Calculated properties

Compound & Space group & Functional & Result \\
\hline
Bi$_{2}$SeS$_{2}$ & P2$_{1}$/m & r²SCAN+D4 & hydrogenic donor ionization energy E$_{D}$ 2.1 meV; donor Bohr radius 69.4 Å; static dielectric constant for point-charge screening 50.8 \\
Hg2Al4GeSiAs8 & C2 & r²SCAN+rVV10 & hydrogenic donor ionization energy E$_{D}$ 7.1 meV; donor Bohr radius 72.7 Å; static dielectric constant for point-charge screening 13.9 \\
alpha-Mg$_{3}$N$_{2}$ & - & DFT (r2SCAN) & hydrogenic donor ionization energy E$_{D}$ 34.4 meV; donor Bohr radius 21.5 Å; static dielectric constant for point-charge screening 9.7 \\
CdHfO3 & R-3 & DFT (r2SCAN) & hydrogenic donor ionization energy E$_{D}$ 33.4 meV; donor Bohr radius 14.0 Å; static dielectric constant for point-charge screening 15.2 \\
Cd3Zn2TeSe4 & Imm2 & r²SCAN+rVV10 & hydrogenic donor ionization energy E$_{D}$ 13.7 meV; donor Bohr radius 51.3 Å; static dielectric constant for point-charge screening 10.2 \\
SrMgTe$_{2}$ & R$\bar{3}$m & r²SCAN+rVV10 & hydrogenic donor ionization energy E$_{D}$ 36.0 meV; donor Bohr radius 13.6 Å; static dielectric constant for point-charge screening 14.5 \\
Ag$_{2}$HgGeSe$_{2}$S$_{2}$ & Pc & DFT (r2SCAN) & hydrogenic donor ionization energy E$_{D}$ 6.7 meV; donor Bohr radius 76.0 Å; static dielectric constant for point-charge screening 14.0 \\
In2S3 & R-3c & DFT (PBEsol) & hydrogenic donor ionization energy E$_{D}$ 2.65 meV; donor Bohr radius 135.7 Å; E$_{b}$ (hydrogenic acceptor) 33.54 meV; hydrogenic acceptor radius 10.4 Å; static dielectric constant for point-charge screening 20.1 \\
Zn2ScGaO5 & P63/mmc & DFT (r2SCAN) & hydrogenic donor ionization energy E$_{D}$ 35.3 meV; donor Bohr radius 15.6 Å; static dielectric constant for point-charge screening 12.9 \\
Mg$_{2}$ZnN$_{2}$ & Ibca & DFT (r2SCAN) & hydrogenic donor ionization energy E$_{D}$ 17.1 meV; donor Bohr radius 33.8 Å; static dielectric constant for point-charge screening 12.5 \\
Ca$_{3}$MgTe$_{4}$ & R$\bar{3}$m & r²SCAN+rVV10 & hydrogenic donor ionization energy E$_{D}$ 42.5 meV; donor Bohr radius 12.6 Å; static dielectric constant for point-charge screening 13.2 \\
Zn3Ga4N6 & P63mc & DFT (r2SCAN) & hydrogenic donor ionization energy E$_{D}$ 8.6 meV; donor Bohr radius 57.5 Å; static dielectric constant for point-charge screening 14.6 \\